Computed values

Crystal & Space group & Case & Method & Remark & Hole conductivity effective mass (directional harmonic mean) [mₑ] \\
\hline
C20H20S2 & P-1 & at 2 GPa & r2SCAN & doubtful & 2.038 \\
NaLiMgZrSe4 & P2/m & -1.5% uniaxial strain along [100] & SCAN & - & 0.469 \\
Sr2BiSbO6 & R-3 & on the lattice of Ca2BiSbO6 & PBEsol & doubtful & 1.063 \\
zinc aluminum tin nitride ZnAl2SnN4 & Pm & - & r²SCAN+rVV10 & - & 0.595 \\
orthorhombic potassium niobate & - & +3% shear strain between [001] and [100] & mBJ & doubtful & 1.838 \\
Zn2Ga2N2SO & Pm & - & r2SCAN & - & 0.441 \\
AsTlF6 & R-3 & - & PBEsol & - & 1.161 \\
Pb3Hg5S8 & P3m1 & - & r2SCAN & - & 0.228 \\